DFT results

DFT-PBEsol gives KF (potassium fluoride) [P6₃/mmc] a computed band gap of 5.44 eV. Measurements on KF (Fm-3m) find a band gap of 10.8 eV.
r²SCANh predicts that BeRb₂O₂ [Ibam] has a computed band gap of 3.62 eV.
GW (G0W0@PBE) predicts that zinc-blende aluminum arsenide [F-43m] (at 1.5 GPa) has a computed band gap of 2.00 eV. Experiment gives AlAs (zinc blende, F-43m) at ambient pressure a band gap of 2.2 eV (300 K).
BLYP predicts that spinel CdIn2O4 [Fd-3m] (+1% uniaxial strain along [001]) has a computed band gap of 1.15 eV.
DFT-HSE06 predicts that InCu₂Sc [Fm-3m] (on the lattice of GdCu2In) has a computed band gap of 0.00 eV.
DFT-HSE06 gives Al₆Si₅ [R-3c] (on the lattice of Al6Ge5) a computed band gap of 0.96 eV.
DFT-HSE06 predicts that ZnRh₂Ge [Fm-3m] has a computed band gap of 0.00 eV.
DFT-r2SCAN predicts that CdPdRhSc [F-43m] (on the lattice of ScRhNiCd) has a computed band gap of 0.00 eV.